Computed values

Calculations on a sheet of ZrTeSe with WC (remark: doubtful: it includes the strain energy of another functional's geometry) yield an alloy formation energy referenced to the corresponding ZrTe₂ and ZrSe₂ sheets of 5.445 meV per atom.